Simulation summary

According to TPSS, thortveitite-type indium germanate (space group C2/m, No. 12) (uniaxial [010] strain of +2%, laterally clamped) has a harmonic mean of the directional hole effective masses of 1.322 m₀.

At the r²SCAN level, CdSnZnO3 (space group Pmm2) shows a harmonic mean of the directional hole effective masses of 1.032 m₀.

According to GGA-PBEsol, MgCdSn2O6 (space group R3) has a harmonic mean of the directional hole effective masses of 2.315 m₀.

According to r²SCAN, Al2AsSb (space group R3m, No. 160) has a harmonic mean of the directional hole effective masses of 0.227 m₀.